First-principles data

| Compound | Space group | System | Theory | Remark | Result |
|---|---|---|---|---|---|
| clean w-ZnO(10-10) | - | etch step Cl2(g) → Cl (on 1 O and 1 Zn) + Cl (on 2 Zn), with the surface's Zn-O formed, and Zn-O parted (Cl2 breaking its Cl-Cl bond), A_cell = 1.34 nm² | transition-state theory on rev-vdW-DF2//r2SCAN+rVV10 | not checked against measurements; a lower path may exist | log base 10 of the per-second reaction rate constant of the adsorbed species at 25 °C 9.2; log base 10 of the per-second reaction rate constant of the adsorbed species at 250 °C 10.9; log base 10 of the per-second reaction rate constant of the adsorbed species at 600 °C 11.8 |
| product complex of the gas-phase ligand exchange Sn(N(CH3)2)4 + AlCl3 → Sn(N(CH3)2)3Cl + Al(N(CH3)2)Cl2 | - | spin-zero state | PBE0-D3(BJ)//ωB97X-D3(BJ) | not checked against measurements | relative enthalpy ΔH at 298 K (isolated reactants taken as zero) -234.0 kJ/mol |
| Ti diffusion along the Σ5 (310)[001] symmetric tilt grain boundary in fcc Al | - | - | r²SCAN | this method missed its lab check | segregation energy from the Al lattice interior, most stable bulk site as reference (negative = stable segregation) -0.12 eV |
| bcc V(110)/fcc Ir(111) interface | - | stacking listed from the bottom, 15:14 coincidence supercell, up to 1.8% strain, close-packed rows aligned | PBEsol + Landauer transport | the same calculation in r2SCAN missed its lab check; an idealized interface; its magnetic state is unsure | AR 0.692 fΩ m²; mean probability of electron backscattering into the lower V for incidence from that side 60.9 %; 1 − T̄ for electrons incident from the upper Ir (T̄ = mean transmission probability) 55.1 %; conductance per area from the Landauer formula 0.8387 ×10¹⁵ S/m² |
| amorphous In-Ga-Zn-O (In:Ga:Zn = 1:1:2) | - | Zn atom (neighbours O at 1.85, 1.97 and 2.10 Å; H at 1.67 Å; nearest metal In at 3.03 Å; 1.67 Å from the defect) at an O vacancy holding one H (charge +1; as H on metal; the missing O was bonded to 2 In and 2 Zn; nearest metals Zn at 1.7 Å, In at 2.2 Å, In at 2.5 Å, Zn at 2.7 Å and Ga at 3.2 Å) | LAK ΔSCF on r2SCAN geometries | not checked against measurements; a learned potential made the glass; without the cell's charged background, about 0.2 eV higher per unit of positive charge | EB(Zn 2p) − ⟨EB(Zn 2p, defect-free film)⟩ 0.41 eV |
| amorphous In-Zn oxide (In:Zn = 1:1) | - | O atom (neighbours Zn at 1.97 Å (which has 4 O), Zn at 2.02 Å (4 O), In at 2.15 Å (5 O), In at 2.32 Å (5 O)), defect-free, quenched sample 5, 1 eV broadening, energy scale calibrated to ZnO's measured peak | r2SCAN with half a core hole | not checked against measurements; a learned potential made the glass | X-ray absorption cross-section σ at O K-edge peak 1 of 4 0.97 Mb; O K-edge absorption cross section at the 2nd of 4 peaks 0.97 Mb; peak absorption cross section σ_peak at the oxygen K edge (3rd peak out of 4) 1.11 Mb; O K-edge NEXAFS peak height (absolute cross section, 4th of 4 peaks) 0.65 Mb |
| BiSbTe3 | P2/m | Sc on Bi's site, an ordered alloy | r2SCAN+rVV10 with HSE06 band edges | this method missed its lab check | stable dopant charge state q (the only one) 0.00 e |
| a-SiO2 surface at a coverage of 4.1 OH/nm² | - | band of the Si-O stretch of O bonded to Hf and Si (mixed with the Si-O stretch of OH bonded to Si; the higher in wavenumber of 2 such; one mode per cell) at the reacting site after the step O-H* + O-Hf(C5H5)(NMe2)2* → (O)2Hf(C5H5)(NMe2)* + HNMe2 (earlier: HfCp(NMe2)3 binds at O-H and loses NMe2 as HNMe2), 1.5 nm² per periodic cell | rev-vdW-DF2 | one small patch, and a learned potential made the glass; the product may have lower forms | ⟨d⟩ of the stretching bonds 1.630 Å |